First-principles data

We ran HSE06 on Ga<sub>Hg</sub> (site 3 of 3) in monoclinic CdHg<sub>3</sub>ZnS<sub>5</sub> (space group Cm) (1 out of 9) (remark: doubtful) and found that its substitution energy is -0.51 eV. We ran PBEsol on Br substituting for Te (site 1 of 3) in Ba2AlTe4 (space group P21/m) (1 in 16) (remark: doubtful) and found that its substitution energy is -0.75 eV.